Task: estimate the r2SCAN ΔSCF on r2SCAN+rVV10 geometries result for a C atom (bonded to O and 2 C; one of 2 alike) of intact adsorbed acetylacetone (enol) on bare zinc-blende ZnS(110) (coverage 0.82 × 10¹⁴ cm⁻²) (remark: its lab check passed, but had no case like this; less sure, as electrons probably drifted into a level that the hole pulls down).
Answer: core-level C 1s binding energy (from the vacuum level of the adsorbate-free surface, calibrated to one measured line) 292.94 eV

Q: What does r2SCAN ΔSCF on r2SCAN+rVV10 geometries give for a C atom (in C6H18HfN3; bonded to 3 H and N; C-N 1.44 Å) of the adsorbed product of the step Hf(NMe2)4 → Hf(NMe2)3* + NMe2* on clean Ta(110) surface (coverage 0.81 × 10¹⁴ cm⁻²) (remark: its lab check passed, but had no case like this; the product may have lower forms; the hole is probably overscreened in this small cell; a charge-transfer final state, so the main line may lie higher)?
A: The core-level C 1s binding energy (from the Fermi level, calibrated to one measured line) is 285.78 eV.